With r²SCAN on HSE06 geometries, we obtain for a complex of gallium-site boron and gallium-site calcium in gallium nitride (charge 0, spin 1/2, about Cs symmetry, nucleus: Ga with 4 N at 1.88 to 1.96 Å, 1.96 Å from the atom with the most spin, mean of 2 alike) (remark: the isotropic part lacks core polarization; in a test radical the isotropic part was over 25% off the all-electron value) an isotropic hyperfine parameter a(⁶⁹Ga) of -101 MHz and a ⁶⁹Ga anisotropic hyperfine parameter b (A∥ = a + 2b) of -1.02 MHz.